Calculated properties

When the reaction SiH2I2* → SiH2I* + I* on Ni-terminated δ-Ni2Si(100) (axes b < a < c) precovered with 2.9 PF3 per nm² (1.05 nm² cell) is calculated with harmonic transition-state theory on r2SCAN+rVV10//rev-vdW-DF2 (remark: the same calculation in rev-vdW-DF2 missed its lab check on clean surfaces' barriers; the layer rearranges into a higher form than its reference, and a lower one may exist; a pose with a barely broken bond is lower; an adsorbate has partly split; an adsorbed state may be short-lived; it may split as it lands), the log10 of the forward rate constant in s⁻¹ (200 °C) is 8.4, the log10 of the forward rate constant in s⁻¹ (300 °C) is 9.1 and the log10 of the forward rate constant in s⁻¹ (400 °C) is 9.6. We ran RPBE on r2SCAN+rVV10 geometries on a polar Pca2_1 Hf$_{0.5}$Zr$_{0.5}$O$_2$(001) slab between the (110) faces of two molybdenum electrodes shorted together (8 cation planes thick, ordered alloy, bcc Mo strained to fit the film, abrupt single-domain model, polarization counted from cubic fluorite, with V in place of all the outermost cations and 1/2 O added for each outermost cation at its top interface, at the top electrode) (remark: the same calculation in r2SCAN+rVV10 missed its lab check; sensitive to spin; includes any change in the interface's bonding) and found that its change in the electron barrier on polarization switching (pointing away from the electrode minus toward it) is -0.11 eV. We ran r2SCAN on r2SCAN+rVV10 geometries on a surface O atom (bonded to Si, and to Al of the adsorbate; accepting an H bond from O; 0.3 Å below the adsorbate-free surface's top heavy atom) beside the adsorbed product of the step O-H* + AlMe3 → O-AlMe2* + CH4 on α-quartz SiO$_2$(10$\bar{1}$0) with 7.6 vicinal silanols per nm² (surface concentration Γ = 0.76 nm⁻²) (remark: the product may have lower forms) and found that its Bader charge of O (ground state) is -1.62 e and its Bader charge of O (with the core hole, counting its charge) is -0.91 e. We ran harmonic transition-state theory on rev-vdW-DF2 on SiHCl$_3$* dissociation into SiHCl$_2$* and Cl* on Si-terminated NbSi$_2$(10$\bar{1}$2) with 16.3 preadsorbed F atoms per nm² (slab area 1.53 × 10⁻¹⁴ cm² per cell) (remark: this method missed its lab check on clean surfaces' barriers; the surface itself rearranges; the layer rearranges into a higher form than its reference, and a lower one may exist; an adsorbed state may be short-lived; the layer has a lower arrangement that the search missed; the barrier may be too high, as the path starts above the reactants' lowest state; may include a further rebuilding of the surface) and found that its log10 of the backward rate constant in s⁻¹ (300 °C, per site at unit coverages) is -10.8. When polar o-Hf$_{0.5}$Zr$_{0.5}$O$_2$ with 6.25% of the cations replaced by Ag and 4.69% of the O sites left vacant as compensation (zero external stress, one Hf$_{15}$Zr$_{15}$Ag$_2$O$_{61}$ SQS supercell, one domain, index 1 for the long axis and 3 for the polar axis, pointing along P relative to fluorite) is calculated with DFT (LDA) (remark: not checked against measurements), the piezoelectric constant d31 is 4.3 pm/V, the piezoelectric constant d32 is -4.7 pm/V, the piezoelectric constant d15 is 4.0 pm/V and the piezoelectric constant d24 is 16.2 pm/V. When a single Pt adatom on uncoated ZrN(100) is calculated with RPBE (remark: the same calculation in r2SCAN+rVV10 missed its lab check on barriers; the program warned about an electronic state), the hopping diffusion barrier in the easiest direction is 0.336 eV. We ran DFT-HSE06 on Pt on Si's site next to Se on Si's site in diamond cubic Si (space group Fd-3m) (in its lowest form at each charge) (remark: the spin is unsure) and found that its transition level above the valence band top at a hydrostatic volume change of -1.5% (+1/0) is 0.708 eV, its transition level above the valence band top at a hydrostatic volume change of +1.5% (+1/0) is 0.719 eV, its transition level above the valence band top at -2% biaxial strain in the (001) plane in the most favourable orientation (+1/0) is 0.551 eV, its transition level above the valence band top at +2% biaxial strain in the (001) plane in the most favourable orientation (+1/0) is 0.474 eV, its transition level above the valence band top at -1% strain under uniaxial stress along [110] in the most favourable orientation (+1/0) is 0.604 eV and its transition level above the valence band top at +1% strain under uniaxial stress along [110] in the most favourable orientation (+1/0) is 0.678 eV. When vacancy-mediated migration of vanadium in trigonal tantalum heminitride (Ta$_2$N) (space group P$\bar{3}$1m) (Ta-site species + V_Ta pair, chemical-potential range cut off by elemental precipitation or spontaneous vacancies, stability against other compounds not imposed) is calculated with DFT-r2SCAN (remark: this method missed its lab check; diffusion in real samples may be far faster), the activation energy of diffusion with equilibrium vacancies (Ta-rich) is 5.94 eV and the activation energy of diffusion with equilibrium vacancies (N-rich) is 4.39 eV.